Calculated properties

| Crystal | Space group | System | Method | Remark | Result |
|---|---|---|---|---|---|
| Ta3WN4 | P-6m2 | - | LAK | - | electronic density of states near the Fermi level (within about 0.4 eV) 0.259 states/eV per atom |
| BaCoO2 | P3121 | - | r²SCAN | - | electronic density of states near the Fermi level (within about 0.4 eV) 0.326 states/eV per atom; spin polarisation near the Fermi level -99.54 %; largest local magnetic moment (spin contribution) 2.282 μB |
| Si3GeSn2 | P3m1 | V_Sn^× (site 2 of 2), cell size N_atoms = 24 | LDA | - | electronic density of states near the Fermi level (within about 0.4 eV) 0.284 states/eV per atom |
| LiPdAl2 | Fm-3m | - | MS2 | - | electronic density of states near the Fermi level (within about 0.4 eV) 0.223 states/eV per atom |
| In4CN3 | Pm-3m | N_i^×, cell size N_atoms = 32 | rSCAN | doubtful | electronic density of states near the Fermi level (within about 0.4 eV) 0.207 states/eV per atom |
| SrFeCO2 | P4/mmm | - | PBE | - | electronic density of states near the Fermi level (within about 0.4 eV) 0.433 states/eV per atom; spin polarisation near the Fermi level -21.33 %; largest local magnetic moment (spin contribution) 2.009 μB |
| Cu4TiP2As2 | P4/mmm | - | r²SCAN | - | electronic density of states near the Fermi level (within about 0.4 eV) 0.496 states/eV per atom |
| ordered Zr0.5Ti0.5Si2 | Amm2 | V_Si^× (site 2 of 4), cell size N_atoms = 30 | r²SCAN | - | electronic density of states near the Fermi level (within about 0.4 eV) 0.274 states/eV per atom |
| Cu3Ni5 | I4/mmm | - | WC | doubtful | electronic density of states near the Fermi level (within about 0.4 eV) 1.264 states/eV per atom; spin polarisation near the Fermi level -39.27 % |
| NiCo2S4 | I41/amd | Mg substituting for Co, 1 in 8 | r²SCAN | - | electronic density of states near the Fermi level (within about 0.4 eV) 0.606 states/eV per atom |
| Ti3SnS8 | P-3m1 | S_i^×, cell size N_atoms = 36 | PBE+D3(BJ) | doubtful: the average over energy may be far from the value at the Fermi level itself, and can even change the other way | electronic density of states near the Fermi level (within about 0.4 eV) 0.153 states/eV per atom |
| Ba3N | P63/mcm | Sr_Ba, 1/18 substitution | BLYP | - | electronic density of states near the Fermi level (within about 0.4 eV) 0.662 states/eV per atom |
| ZrSnS2Te2 | P3m1 | - | PBEsol | - | electronic density of states near the Fermi level (within about 0.4 eV) 0.297 states/eV per atom |
| CsCl-type ruthenium aluminide | - | Ge_Al, 1/16 substitution | rev-vdW-DF2 | - | electronic density of states near the Fermi level (within about 0.4 eV) 0.699 states/eV per atom |
| MnP-type palladium monosilicide | - | - | PBE | - | electronic density of states near the Fermi level (within about 0.4 eV) 0.280 states/eV per atom |
| BaSrNb2O6 | P4/mmm | - | PBE | doubtful | electronic density of states near the Fermi level (within about 0.4 eV) 0.258 states/eV per atom |
| WMoN2 | P3m1 | neutral Mo-on-W antisite, 36-atom cell | r²SCAN | - | electronic density of states near the Fermi level (within about 0.4 eV) 0.648 states/eV per atom |
| PdTa2S6 | - | sheet | PBE | doubtful | electronic density of states near the Fermi level (within about 0.4 eV) 0.133 states/eV per atom |
| Hf2CN | R-3m | C_N^×, cell size N_atoms = 28 | PBEsol | - | electronic density of states near the Fermi level (within about 0.4 eV) 0.216 states/eV per atom |
| tungsten telluride (WTe2) | Pmn21 | I_Te (site 1 of 4), with 12.5% iodine | LDA+SOC | - | electronic density of states near the Fermi level (within about 0.4 eV) 0.325 states/eV per atom |
| TiIrO4 | Cmmm | F_O (next to 2 Ir and 1 Ti), 1/16 substitution | PBEsol | - | electronic density of states near the Fermi level (within about 0.4 eV) 0.323 states/eV per atom |
| SnSi5C4Ge2 | P3m1 | - | GFN1-xTB (tight binding) | - | electronic density of states near the Fermi level (within about 0.4 eV) 0.090 states/eV per atom |
| Ti4S4TeSe3 | P3m1 | - | r2SCAN+D3(BJ)-ATM+SOC | - | electronic density of states near the Fermi level (within about 0.4 eV) 0.269 states/eV per atom |
| orthorhombic dimolybdenum carbide | - | - | PBEsol | - | electronic density of states near the Fermi level (within about 0.4 eV) 0.581 states/eV per atom |